Calculated properties

Crystal; Space group; Case; Theory; Result; expt.
CrCs2CuF6; I4/mmm; -; DFT-r2SCAN; largest spin moment on one atom 2.880 μB; -
O8Ti3V; C222; uniaxially strained by -3% along [100], zero transverse strain; DFT-PBEsol; "largest spin moment on one atom 0.822 μB; energy relative to the unstrained cell 10.96 meV/atom; uniaxial stress, positive in tension -10.13 GPa"; -
α-F3Fe; -; -1.5% equibiaxial strain in (0001); PBE+U; largest spin moment on one atom 4.470 μB; unstrained F3Fe (rhombohedral, R-3c): ordered moment = 4.45 μB (for Fe, neutron diffraction)
O5VW; Pmn2_1; ferromagnetic (001) planes stacked antiferromagnetically; DFT-PBE; "largest spin moment on one atom 0.526 μB; energy relative to the ferromagnetic start 6.44 meV per V atom"; -